Simulation summary

According to HSE06 hybrid DFT, La2NpN4 (space group Pbam) has a theoretical least direct gap of 2.32 eV.

At the r2SCAN meta-GGA level, monoclinic Cs3RbZn2Ge2 (space group #6) shows an electron mass (at 14° from c) of 0.64 m_e, an electron mass (along b) of 0.66 m_e and an electron mass (at 14° from the normal to the bc plane) of 0.75 m_e.

At the r2SCAN meta-GGA level, orthorhombic BaB2O4 (BBO) (space group #60) shows a hole mass (along b) of 1.6 m_e, a hole mass (along a) of 10 m_e and a hole mass (along c) of 23 m_e.

According to r2SCAN meta-GGA, monoclinic LiSrAuS2 (space group #13) has a quadrupole coupling size (Sr) of 20.5 MHz, a highest NQR line (Sr) of 3.37 MHz, a field gradient Vzz (S) of 9.68 ×10²¹ V/m², a field gradient's asymmetry (S) of 0.09, a quadrupole coupling size (S) of 16.2 MHz and a highest NQR line (S) of 8.14 MHz.

According to r2SCAN meta-GGA, rhombohedral Mg3Ir2In2 (space group #166) has a states at Fermi level with spin-orbit coupling of 0.43 per eV per atom.

According to r2SCAN+U shifted to the HSE06 gap, MgCoFe4O8 (space group R3m) has a refractive index at 589 nm (across c) of 2.30 and a refractive index at 589 nm (along c) of 2.25.

At the r2SCAN meta-GGA level, rhombohedral Sc4Ru3Al (space group #166) shows a permittivity at 633 nm (ε1) of -1.2 and a permittivity at 633 nm (ε2) of 15.

According to r2SCAN meta-GGA, LiMg2RuH7 (space group P63/mmc) has a bulk modulus of 58 GPa.

According to r2SCAN meta-GGA, LaNiPtGa2 (space group P4/nmm) has a width of hyperbolic range of 0.00 eV and a mean interband ε2 from 800 to 2500 nm of 46.

According to r2SCAN meta-GGA, tetragonal YRuIrGe2 (space group #119) has an energy of formation of -0.8 eV per atom.

At the r2SCAN shifted to the HSE06 gap level, tetragonal AcCdPO (space group #129) shows a theoretical onset above band gap of 0.14 eV, an onset of direct absorption at 10 per μm of 2.87 eV, a direct absorption at 589 nm of 0.47 per μm and an efficiency of an ideal solar cell 0.5 μm thick by direct absorption of 17.9 %.

At the r2SCAN meta-GGA level, cubic Ca2AgSi (space group #225) shows an electrons per atom (filled shells, Ag 4d) of 9.9, a band centre from the Fermi level (filled shells, Ag 4d) of -4.87 eV, an electrons per atom (filled shells, Si 3p) of 4.1 and a band centre from the Fermi level (filled shells, Si 3p) of -1.45 eV.